Formula & Space group & System & Theory & Calculated Eg [eV] \\
\hline
yttrium platinum silicide (Y2PtSi) & P21/m, No. 11 & (0 0 1)-oriented surface, 21.9 Å thin film & HSEsol+SOC & 0.0 \\